{"formula": "LaB6", "sg": "Pm-3m, cubic", "case": "Ba_La defect, 1 out of 8", "xc": "PBEsol", "lattice constant a [Å]": 4.143, "mean distance from the doped site to its 24 nearest neighbours [Å]": 3.056, "change in volume per atom [%]": 0.904}
{"formula": "ordered In0.5Ga0.5Se", "case": "2D slab", "xc": "PBEsol+D3(BJ)", "formation energy [eV/atom]": -0.24}
{"formula": "(11-20) AuCuSn2 surface", "sg": "P-3m1, trigonal", "case": "6.5 Å slab", "xc": "LDA", "work function [eV]": 4.45}
{"formula": "(110) B2 CoFe surface", "case": "6.0 Å slab", "xc": "r2SCAN", "work function [eV]": 4.90}
{"formula": "(100) rutile TiO2 surface", "case": "11.5 Å slab", "xc": "PBEsol", "electron affinity [eV]": 5.54, "experiment": "TiO2 (rutile, P42/mnm): electron affinity 3.9 eV (approximate)"}
{"formula": "GaPO4", "sg": "I-4, tetragonal", "xc": "PW91", "remark": "doubtful: it includes the strain energy of another functional's geometry", "formation energy [eV/atom]": -2.05, "experiment": "GaPO4 (trigonal, P3121): formation enthalpy -1413 kJ/mol"}
{"formula": "ordered Hf0.5Zr0.5S2", "sg": "C2/m, monoclinic", "case": "2D slab, 3 ML", "xc": "PBE+D3(BJ)", "mean distance to the nearest neighbour [Å]": 2.544, "height between the outermost atoms [Å]": 14.42, "mean spacing of the layers [Å]": 5.750}
{"formula": "(010) SnSi5 surface", "sg": "Imm2, orthorhombic", "case": "17.8 Å thick hydrogen-passivated film", "xc": "PBEsol", "ionization energy [eV]": 4.26}